Computed values

crystal, space group, case, functional, remark, principal ¹⁷O hyperfine value (smallest in size) [MHz], principal ¹⁷O hyperfine value (middle in size) [MHz], principal ¹⁷O hyperfine value (largest in size) [MHz], core-polarization part of the isotropic ¹⁷O hyperfine coupling [MHz]
monoclinic hafnium dioxide, P21/c, "ruthenium substituting for hafnium, charge +2, spin 1, about C1 symmetry, nucleus: O with 1 Ru at 1.98 Å and 2 Hf at 2.11 Å, 1.98 Å from the atom with the most spin", HSE06, -, 1.68, -2.02, -13.5, 2.38
alpha-quartz SiO2, P3221, "interstitial Li, charge 0, spin 1/2, about C1 symmetry, nucleus: O with 2 Si at 1.60 to 1.76 Å and 1 Li at 1.82 Å, 1.76 Å from the atom with the most spin", HSE06, this charge is never the stable one; its structure isn't quite that of the measured centre, -161, -162, -204, 8.31